First-principles data

crystal & system & theory & remark & molecular adsorption energy (negative if bound) [eV] \\
\hline
amorphous SiO2 film surface with an areal OH density of 4.1/nm² & Mo(CO)6 adsorbed on a full inhibitor layer of pivalic acid (bound by tBuCOOH + OH* → C5H9O2* + H2O; 2.8 per nm²), cell footprint 1.45 nm² & HSE06-D3(BJ)//r²SCAN+rVV10 & not checked against measurements; one patch of a glass that a learned potential made; the slab has a lower form & -0.57 \\